Computed values

With SCAN+rVV10, we obtain for the (100) surface of Al5P4Sb (space group I-4) (17.7 Å film) an IP of 5.21 eV.
Calculations on a thin film exposing the (10-10) face of Ag1 Cs2 I6 La1 (~7 Å thick) with PBEsol+D3(BJ) yield an IP of 5.04 eV.
With LDA, we obtain for a nanosheet of Ga2 S1 Se1 an IP of 5.94 eV.
With GGA-PBEsol, we obtain for the (10-10) face of wurtzite lithium bromide (space group P63mc, hexagonal) (slab thickness = 3.6 Å) an IP of 7.22 eV.
With GGA-PBEsol, we obtain for the (10-10) face of Cl6 Na1 Rb2 Rh1 (space group P-3m1, trigonal) (slab thickness = 6.0 Å) an IP of 5.17 eV.
With GGA-PBEsol, we obtain for a nanosheet of S1 Sb2 Se1 Te1 an IP of 5.08 eV.
Calculations on the (10-11) face of Be2 Mg1 N2 (space group P-3m1, trigonal) (slab thickness = 11.4 Å) with PBEsol+D3 yield an IP of 4.20 eV.
With r²SCAN, we obtain for the (100) surface of Sc2S2Se (space group Immm) (14.9 Å film) an IP of 5.35 eV.
Calculations on the (010) face of Ge2 Hf1 O8 Sn1 (space group Cmmm, orthorhombic) (slab thickness = 9.9 Å) with HSE yield an IP of 8.21 eV.
Calculations on the (001) surface of wolframite-type MgMoO4 (space group P2/c) (4.9 Å film) with HSE yield an IP of 8.83 eV.
With r²SCAN, we obtain for the (11-20) face of As1 I1 Sr2 (space group R-3m, rhombohedral) (slab thickness = 4.6 Å) an IP of 3.64 eV.
Calculations on the (100) face of Br5 Cs2 Mo1 O1 (space group I4mm, tetragonal) (slab thickness = 15.0 Å) with HSE yield an IP of 6.73 eV.
Calculations on the (010) surface of Cr2Ag2SbS6 (space group C2/m) (16.1 Å film) with TM yield an IP of 4.95 eV.
Calculations on a nanosheet of Pd3 S8 V2 (space group P-3m1, trigonal) (3-layer slab) with rVV10 yield an IP of 6.61 eV.
Calculations on a nanosheet of Se6 Sn2 Zr1 with MS1 yield an IP of 6.37 eV.
Calculations on a thin film exposing the (111) face of ceric oxide (thickness ≈ 9 Å, S substituted for the outermost O) with GGA-PBEsol yield an IP of 7.52 eV.
Calculations on a nanosheet of Hf2 S5 Se1 Sn1 with r²SCAN yield an IP of 6.60 eV.
With HSE, we obtain for the (110) face of S2 Se2 Sn1 Ti1 (space group Imm2, orthorhombic) (slab thickness = 15.3 Å) (remark: doubtful: this k-mesh is coarse for a metal) an IP of 6.40 eV.
Calculations on the (11-20) face of Mg2 Se1 Te1 (space group R3m, rhombohedral) (slab thickness = 10.9 Å) with TASK yield an IP of 6.10 eV.
With vdW-DF3-opt2, we obtain for the (010) face of Ca1 O6 Sr5 (space group C2/m, monoclinic) (slab thickness = 16.1 Å) an IP of 3.43 eV.
Calculations on the (001) surface of CsAlSe2 (space group C2/c) (22.2 Å film) with LDA yield an IP of 5.31 eV.
Calculations on the (100) face of Ag2 K1 P1 Se4 (space group I-42m, tetragonal) (slab thickness = 6.8 Å) with HSE yield an IP of 5.30 eV.
With HSE, we obtain for the (110) face of Au1 C2 Na1 (space group P4/mmm, tetragonal) (slab thickness = 10.5 Å) an IP of 6.15 eV.
Calculations on the (100) face of As4 Ga5 N1 (space group Imm2, orthorhombic) (slab thickness = 3.8 Å) with HSE yield an IP of 6.04 eV.